First-principles data

Task: estimate the RPBE ΔSCF on r2SCAN+rVV10 geometries result for a surface Mo atom (bonded to 10 Mo, and to 2 C of the adsorbate; 0.1 Å above the adsorbate-free surface's top heavy atom; one of 2 alike) beside intact adsorbed Pt(MeCp)Me3 on clean (110) surface of molybdenum (0.89 nm⁻² coverage) (remark: its lab check passed, but had no case like this; partly dissociated, with a bond stretched by over 18%).
Answer: core-level Mo 3d5/2 binding-energy shift (relative to the substrate's own line) -0.17 eV